Simulation summary

Pt on the Au site (Pt$_\text{Au}$) (11-fold site) in ZrAu$_3$Al$_2$ (P6$_3$/mmc, No. 194) (1 of 18 replaced) was studied in DFT-LDA, where its electronic DOS in a window of about ±0.4 eV centered on the Fermi energy equals 0.421 states/eV per atom. SrRuIrO6 (P312) was studied in r2SCAN meta-GGA (remark: doubtful), where its unit-cell parameter a equals 5.289 angstrom, its length of lattice vector c equals 5.159 angstrom, its density equals 6.336 g/cc, its average distance from each atom to its closest neighbor equals 2.006 angstrom and its average distance between Sr and its 6 nearest neighbours equals 2.548 angstrom. The (110) surface of CaV3O8 (C2/m) (4.7 Å film) was studied in LDA+U, where its largest local magnetic moment (spin contribution) equals 0.979 μB. Within r²SCAN+rVV10, Ni on the Rh site (Ni$_\text{Rh}$) in RhAuSn$_2$ (P$\bar{3}$m1, No. 164) (1 of 9 replaced) is found to have an electronic DOS in a window of about ±0.4 eV centered on the Fermi energy of 0.429 states/eV per atom. A neutral missing Y atom (V$_\text{Y}$) in YNi$_4$In (F$\bar{4}$3m, No. 216) (supercell size: 24 atoms) was studied in r2SCAN meta-GGA, where its average outward displacement of the defect's nearest neighbors equals -0.094 angstrom and its maximum displacement of a host atom from its unrelaxed position equals 0.498 angstrom. Within HSE06 hybrid DFT, a (11-20) film of CuFeSb (about 8 Å thick) (remark: doubtful) is found to have a work function φ of 4.47 eV. Neutral Pt on the Fe site (Pt$_\text{Fe}$) (next to 4 Co and 10 Fe) in Fe$_9$Co$_2$Pt (P4/mmm, No. 123) (supercell size: 24 atoms) was studied in r2SCAN meta-GGA (remark: doubtful: the result may have an error that comes from the set-up or the analysis), where its average outward displacement of the defect's nearest neighbors equals 0.030 angstrom. Cs substituting for Ba in BaRhIrSn2 (I-4m2) (1 in 5) was studied in r2SCAN meta-GGA, where its energy of substitution equals 2.08 eV. A neutral Sb interstitial in BaIn4Sb2 (C2/m) (28-atom cell) was studied in DFT-LDA, where its electronic DOS in a window of about ±0.4 eV centered on the Fermi energy equals 0.363 states/eV per atom. Within r2SCAN meta-GGA, MoIr2 (I41/amd) is found to have a V/N of 14.5 Å³ per atom. Within DFT-LDA, the (110) surface of HgZnSe2 (I-42d) (4.2 Å film) is found to have an EA of 4.25 eV. P on the N site (P$_\text{N}$) in Zn$_2$NBr (Pna2$_1$, No. 33) (1 of 8 replaced) was studied in r2SCAN meta-GGA, where its unit-cell parameter a equals 6.312 angstrom, its unit-cell edge length b equals 7.682 angstrom, its length of lattice vector c equals 6.171 angstrom, its average distance from the dopant site to its 4 nearest neighbors equals 2.231 angstrom and its per-atom volume change ΔV/V$_0$ equals 3.709 %.